Simulation summary

At the PBEsol+D3(BJ) level, orthorhombic ClF$_{3}$Sn (Cmcm) (at 3 GPa) shows an electron effective mass of 0.47 m₀. According to PBEsol+D3(BJ), tetragonal BaIn$_{2}$O$_{4}$ (I4/mmm) has an electron effective mass of 0.23 m₀.